PBEsol predicts that C on O's site in a stack of amorphous HfO2 and amorphous SiO2 between TiN(001) electrodes with 1.7 more O per nm² (2.1 Å from the outer electrode plane, interface 1 (a-HfO2), nearest neighbours 2 Hf + 1 Ti, 8.6×10¹³ per cm²) (remark: one site in one model; includes a wider rearrangement of the stack; not checked against measurements) has a defect formation energy (DFE) at the electrode's EF, w.r.t. C(graphite) and molecular O2 of 7.22 eV.

r2SCAN gives Mo on Al's site in a stack of amorphous Al2O3 between Mo(110) electrodes with 6.2 more O per nm² (z = 1.9 Å from the electrode's outer plane, interface 1, 5 O coordination, 8.9×10¹³ cm⁻²) (remark: one site in one model; includes another atom's leaving its site; includes a wider rearrangement of the stack; not checked against measurements) a formation energy at the electrode's Fermi level (against bcc Mo and fcc Al) of 2.32 eV.